Calculations on Ta₅WCN₅ in Pm with HISS yield a density of states within about 0.4 eV of the Fermi energy of 0.097 states/eV per atom. With r²SCAN, we obtain for the neutral Fe vacancy in iron thioindate (FeIn$_2$S$_4$) in I$\bar{4}$2m (35-site supercell, all Δμ = 0 relative to the elemental phases) a defect formation enthalpy ΔH$_f$ of 1.98 eV. Calculations on LaZnSi in I4$_1$md with r²SCAN yield an a-axis lattice constant of 4.289 Å and a lattice parameter c of 14.67 Å. With WC, we obtain for the (001) surface of WTiO$_4$ in P2$_1$ (15.2 Å thick) an E$_{vac}$ − E$_{VBM}$ of 5.88 eV. With MS1, we obtain for a Te-on-Pt substitution in PtCoO$_2$ in R$\bar{3}$m (1 in every 7 substituted) a density of states within about 0.4 eV of the Fermi energy of 0.292 states/eV per atom. With HSE, we obtain for the (10$\bar{1}$0) surface of ordered Sn$_{0.25}$Si$_{0.25}$Ge$_{0.5}$ in P$\bar{3}$m1 (d$_{slab}$ = 7.1 Å, hydrogen termination) a calculated lowest direct bandgap of 1.244 eV. Calculations on Sc$_6$CuAuAl$_4$ in I4/mmm with HSE (remark: doubtful: the cell and its end members may not have kept one structure) yield an excess enthalpy over a mechanical mixture of P4/mmm Sc$_3$CuAl$_2$ and P4/mmm Sc$_3$AuAl$_2$ of -3.794 meV per atom. Calculations on CaCuSb in P6$_3$/mmc with r2SCAN-L yield a density of states within about 0.4 eV of the Fermi energy of 0.155 states/eV per atom. With r²SCAN, we obtain for Si substituting for P (site 2 of 4) in Ga4NP2As in Cm (1 in 12) an a-axis lattice constant of 6.476 Å, a b-axis lattice constant of 3.740 Å, a lattice parameter c of 24.64 Å, a doped-site bond distance d$_{avg}$, averaged over the 4 nearest neighbours of 2.335 Å and a ΔV$_{atom}$/V$_{atom}$ of 0.228 %. Calculations on Cd substituting for In in BaInO3 in Pm-3m (1 in 7) with HSE yield a density of states within about 0.4 eV of the Fermi energy of 0.518 states/eV per atom. With PET-OMat-S (machine-learned potential), we obtain for the (10$\bar{1}$0) surface of Zr$_2$PdAl$_3$ in P6$_3$/mmc (4.6 Å thick) a surface formation energy of 1.51 J m⁻². Calculations on the (10$\bar{1}$0) surface of In$_2$GaN$_3$ in P$\bar{3}$m1 (11.0 Å thick) with TASK yield an electron work function of 5.09 eV. Calculations on FrRbSb$_3$ in Fmmm with GGA-PBEsol yield a calculated gap between the highest occupied and lowest unoccupied levels of 0.000 eV. Calculations on Hf$_2$TiC$_2$ in C2/m with GGA-PBEsol (remark: without LO-TO splitting) yield a maximum zone-center phonon frequency (no LO-TO splitting) of 651 cm-1. Calculations on In substituting for Mo in MoP in P3m1 (1 in 18) with LDA yield a density of states within about 0.4 eV of the Fermi energy of 0.409 states/eV per atom. Calculations on the neutral B vacancy (next to 3 As and 1 Sb) in B$_6$P$_2$AsSb$_3$ in P3m1 (supercell size: 48 atoms) with GGA-PBEsol (remark: doubtful) yield a total magnetization of the cell of 0.173 Bohr magnetons and a max. atomic spin moment m$_s$ of 0.011 Bohr magnetons. Calculations on a Si-on-Ge substitution (site 3 of 3) in Y$_2$Pt$_3$AlGe$_4$ in P$\bar{4}$m2 (1 in every 16 substituted) with r²SCAN yield a substitutional energy of -0.43 eV. With HSE, we obtain for the neutral K vacancy in K$_2$Na$_3$AuO$_4$ in C2/m (supercell size: 30 atoms) a calculated largest gap near E$_F$ of 2.964 eV, a calculated gap between the highest occupied and lowest unoccupied levels of 0.037 eV, a total magnetization of the cell of 1 Bohr magnetons and a max. atomic spin moment m$_s$ of 0.203 Bohr magnetons. With MACE-MPA-0 (machine-learned potential), we obtain for Ti$_2$Nb$_2$CN$_3$ in P4/mmm a formation energy per atom of -1.19 eV atom⁻¹. With r²SCAN, we obtain for the (001) surface of zirconium monogermanide (ZrGe) in Pnma (13.4 Å thick) an electron work function of 3.73 eV. Calculations on the (110) surface of Ta$_3$MoSi$_2$ in Fmm2 (8.7 Å thick) with HSE12s+SOC yield a calculated band gap E$_g$ of 0.00 eV. With HISS, we obtain for the (100) surface of ScPd$_7$As$_2$ in I4/mmm (4.0 Å thick) (remark: doubtful: it includes the strain energy of another functional's geometry) a surface formation energy of 1.23 J m⁻². With GGA-PBEsol, we obtain for a Ge-on-As substitution (4-fold site) in CaPdAs$_2$ in P2$_1$/m (1 in every 16 substituted) a density of states within about 0.4 eV of the Fermi energy of 0.348 states/eV per atom. With vdW-DF, we obtain for an Ir-on-Ge substitution in trigonal GST-147 (1 in every 4 substituted) (remark: doubtful: it includes the strain energy of another functional's geometry) a substitutional energy of 1.50 eV.